Calculated properties

Compound, Space group, Case, experiment, Method, Result
CdHgZnS3, Imm2, -, -, SevenNet-l3i5 (machine-learned potential), lowest q = 0 optical phonon frequency ν_opt (minus sign if imaginary) 32.83 cm-1
Mg2Cu3O5, I-4m2, -, -, SevenNet-0 (machine-learned potential), lowest q = 0 optical phonon frequency ν_opt (minus sign if imaginary) 62.32 cm-1
Hg₃S₂Se, "P3m1, #156", at 6 GPa, -, Stillinger-Weber (force field), lowest q = 0 optical phonon frequency ν_opt (minus sign if imaginary) 41.76 cm-1
Cu3Au-type La₃In, -, -, -, PBE, lowest q = 0 optical phonon frequency ν_opt (minus sign if imaginary) 41.05 cm-1
TiO₂-II, -, -, "TiO2 (phase not stated): refractive index 2.9 (at 488 nm, 298 K); TiO2 (rutile, P42/mnm): electronic permittivity 7.37 (weighted mean over directions)", PBEsol, "lowest q = 0 optical phonon frequency ν_opt (minus sign if imaginary) 147.2 cm-1; average high-frequency dielectric constant 7.510; n_avg (long-wavelength limit, mean over directions) 2.740"
In₂GaAsSb₂, "P3m1, #156", -, -, PBE, lowest q = 0 optical phonon frequency ν_opt (minus sign if imaginary) 33.23 cm-1
LiH₂OCl, "Cmcm, #63", +0.75% isotropic strain within the (100) plane, -, r2SCAN, lowest q = 0 optical phonon frequency ν_opt (minus sign if imaginary) 92.61 cm-1
sodium palladium arsenide Na₂PdAs₂, "Cmcm, #63", -, -, PET-OMat-S (machine-learned potential), lowest q = 0 optical phonon frequency ν_opt (minus sign if imaginary) 36.72 cm-1
WMoS₂Se₂, "P6̄m2, #187", -, -, PBE+D3(BJ), lowest q = 0 optical phonon frequency ν_opt (minus sign if imaginary) 30.00 cm-1
hexagonal NiSe, -, -, -, PET-OMat-S (machine-learned potential), lowest q = 0 optical phonon frequency ν_opt (minus sign if imaginary) 101.0 cm-1
indium gallium phosphide In₂GaP₃, "C222₁, #20", -, -, MACE-MPA-0 (machine-learned potential), lowest q = 0 optical phonon frequency ν_opt (minus sign if imaginary) 68.86 cm-1
HfSiC₂, "P4̄m2, #115", -, -, RPBE, lowest q = 0 optical phonon frequency ν_opt (minus sign if imaginary) 218.8 cm-1
CrSe2, P63/mmc, -2% biaxial strain in the (0001) plane, -, r2SCAN+rVV10, lowest q = 0 optical phonon frequency ν_opt (minus sign if imaginary) 25.30 cm-1
potassium lead tin bromide K₂PbSnBr₆, "P4/mmm, #123", -, -, PET-OMat-S (machine-learned potential), lowest q = 0 optical phonon frequency ν_opt (minus sign if imaginary) -52.29 cm-1
FePtPd₂ intermetallic, "Fm3̄m, #225", -, -, MACE-MPA-0 (machine-learned potential), lowest q = 0 optical phonon frequency ν_opt (minus sign if imaginary) 114.4 cm-1
L10 TiGa, "P4/mmm, #123", +2.4% isotropic strain within the (001) plane, -, PBEsol, lowest q = 0 optical phonon frequency ν_opt (minus sign if imaginary) 200.4 cm-1
GeSiC2, R3m, on the lattice of SnSiC2, -, BLYP, lowest q = 0 optical phonon frequency ν_opt (minus sign if imaginary) 201.9 cm-1
niobium carbide Nb₂C, "P3̄m1, #164", "+2.4% (0001) biaxial strain, out-of-plane dimension fixed", -, PBEsol, lowest q = 0 optical phonon frequency ν_opt (minus sign if imaginary) 146.9 cm-1
strontium silver silicide SrAg₂Si₂, "I4/mmm, #139", +2% isotropic strain within the (001) plane, -, PBEsol, lowest q = 0 optical phonon frequency ν_opt (minus sign if imaginary) 78.29 cm-1
Cs₂Tl₂Br₃F₃, "R3m, #160", -, -, PET-MAD-S 1.6 (machine-learned potential), lowest q = 0 optical phonon frequency ν_opt (minus sign if imaginary) -37.64 cm-1
Ga₂NP, "P4̄m2, #115", -3.6% axial strain in the [100] direction, -, PBE, lowest q = 0 optical phonon frequency ν_opt (minus sign if imaginary) 124.8 cm-1
WMoTe4, P-6m2, -, -, rev-vdW-DF2, lowest q = 0 optical phonon frequency ν_opt (minus sign if imaginary) 23.46 cm-1
HfGeO4, Pmn21, -, -, CHGNet 0.3.0 (machine-learned potential), lowest q = 0 optical phonon frequency ν_opt (minus sign if imaginary) 78.28 cm-1
lanthanum aluminum oxide LaAlO₃, "P3m1, #156", -, -, PBEsol, lowest q = 0 optical phonon frequency ν_opt (minus sign if imaginary) 109.5 cm-1
aluminum indium arsenide Al₃InAs₄, "P4̄3m, #215", -, -, PET-MAD-S 1.6 (machine-learned potential), lowest q = 0 optical phonon frequency ν_opt (minus sign if imaginary) 73.45 cm-1
cadmium mercury zinc telluride CdHg₂ZnTe₄, "Pmm2, #25", -, -, MACE-MPA-0+D3(BJ) (machine-learned potential), lowest q = 0 optical phonon frequency ν_opt (minus sign if imaginary) 22.05 cm-1
half-Heusler ScNiBi, "F4̄3m, #216", -2.4% isotropic strain within the (001) plane, -, PBE, lowest q = 0 optical phonon frequency ν_opt (minus sign if imaginary) 170.9 cm-1
magnesium carbide MgC₂, "I4/mmm, #139", -, -, PBEsol, "lowest q = 0 optical phonon frequency ν_opt (minus sign if imaginary) 170.2 cm-1; average high-frequency dielectric constant 4.615; n_avg (long-wavelength limit, mean over directions) 2.148; birefringence (n_e − n_o) 0.377"
GeSi₃, "R3m, #160", +1.5% isotropic strain within the (0001) plane, -, PBEsol, lowest q = 0 optical phonon frequency ν_opt (minus sign if imaginary) 89.93 cm-1
rhombohedral Sb, -, "ε = +2% along [112̄0], all other strain components zero", -, PET-OMAD-S (machine-learned potential), lowest q = 0 optical phonon frequency ν_opt (minus sign if imaginary) 86.35 cm-1
magnesium zinc oxide MgZnO₂, "Cmmm, #65", +0.8% isotropic strain within the (001) plane, -, PET-OMAD-S (machine-learned potential), lowest q = 0 optical phonon frequency ν_opt (minus sign if imaginary) 69.36 cm-1
CuAu-type InGaP₂, -, +0.75% axial strain in the [110] direction, -, PET-OMat-S (machine-learned potential), lowest q = 0 optical phonon frequency ν_opt (minus sign if imaginary) 75.40 cm-1